Computed values

Task: estimate the DFT-PBEsol result for Li2AgCl3 [Immm].
Answer: unit-cell parameter a 3.673 Å, b-axis length 5.242 Å, c 11.19 Å, calculated density 3.516 g cm⁻³, mean distance to the closest neighbouring atom 2.543 Å and minimum atomic pair distance r_min 2.503 Å

Task: estimate the PBE+D3(BJ) result for TaWS2Se2 [P-6m2, No. 187].
Answer: unit-cell parameter a 3.290 Å, c 12.35 Å, calculated density 8.421 g cm⁻³, mean distance to the closest neighbouring atom 2.500 Å and mean bond length at the Ta site for 6-fold coordination 2.464 Å

Q: What does DFT (LDA) give for ordered Sc0.75In0.25N [Pmmm, No. 47]?
A: The unit-cell parameter a is 3.173 Å, the b-axis length is 4.482 Å and the c is 6.308 Å.

Q: What does DFT-PBE give for Fe4O3F5 [Amm2, No. 38]?
A: The unit-cell parameter a is 6.043 Å, the b-axis length is 7.084 Å and the c is 6.387 Å.

Q: What does DFT-PBE give for CaZrSb2 [R-3m, No. 166]?
A: The unit-cell parameter a is 4.209 Å, the c is 22.12 Å, the calculated density is 5.502 g cm⁻³, the mean distance to the closest neighbouring atom is 3.003 Å and the minimum atomic pair distance r_min is 2.954 Å.

Task: estimate the PBE+D3(BJ) result for As substituting for S (site 3 of 3) in WNbS3Te [P3m1] (8.33% As).
Answer: unit-cell parameter a 3.294 Å, c 12.45 Å, average of the 3 shortest interatomic distances from the doping site 2.563 Å and relative change in volume per atom 1.626 %

Task: estimate the DFT-PBEsol result for Fe3Co4Ni5 [Pmm2, No. 25].
Answer: unit-cell parameter a 3.483 Å, b-axis length 3.484 Å and c 10.45 Å

Q: What does DFT (r2SCAN) give for YInV2O8 [I-4, No. 82]?
A: The unit-cell parameter a is 4.974 Å and the c is 11.07 Å.

Task: estimate the DFT-PBEsol result for In2AlP3 [I-4m2, No. 119].
Answer: unit-cell parameter a 4.056 Å and c 17.22 Å

Q: What does DFT-PBE give for Cd4Hg2SSe5 [P3m1, No. 156]?
A: The unit-cell parameter a is 4.361 Å and the c is 21.40 Å.

Q: What does DFT-PBE give for ordered AlAs0.6Sb0.4 [C2, No. 5]?
A: The unit-cell parameter a is 13.23 Å, the b-axis length is 5.931 Å, the c is 9.363 Å, the calculated density is 3.848 g cm⁻³, the mean distance to the closest neighbouring atom is 2.530 Å and the cell angle beta (conventional cell) is 134.9 deg.

Q: What does DFT-PBEsol give for NiAuSn6Bi2 [C2]?
A: The unit-cell parameter a is 6.485 Å, the b-axis length is 11.75 Å, the c is 6.466 Å and the cell angle beta (conventional cell) is 90.06 deg.